Calculations on N in an interstitial position in monoclinic HfO₂ [P2₁/c] (overall spin moment 0 μB when the defect charge is +1, 1 μB when it is 0, metastable arrangement when it is 0) with DFT-HSE06 (remark: depends on the cell's size; such energies were too low in their lab check) yield a vertical photoionization energy (electron release from charge 0) of 1.13 eV.
With DFT-r2SCAN, we obtain for a Se dopant on a N site in β-Si₃N₄ (3-fold Si-coordinated N site, mean distance 1.73 Å, total magnetic moment 0 μB for q = +1 and 1 μB for q = 0, metastable configuration for q = +1) (remark: one charge is never the lowest (negative U); such energies were too low in their lab check) a vertical photoionization energy (electron release from charge 0) of 4.24 eV and a vertical emission energy if radiative (hole capture at charge 0) of 0.75 eV.